First-principles data

At the ωB97M-V/SMD//B3LYP-D4 with no outer waters level, the complex formation step C3H4N2 + [Ga(H2O)6]³⁺ ⇌ [Ga(C3H4N2)(H2O)5]³⁺ + H2O in aqueous medium (ligand, in any protonation state: imidazole) (remark: this method missed its lab check; the method's mean absolute error on like measurements is 8.1 log units) shows a log10 of the binding constant at 25 °C of 6.3 and a standard Gibbs energy of reaction at 25 °C of -36.1 kJ/mol.
According to ωB97M-V without VV10//ωB97X-D3(BJ), gaseous SbH2(NHMe) (name: dihydrido(methylamido)antimony) (remark: not checked against measurements) has a mean static electronic polarizability of 9.82 Å³.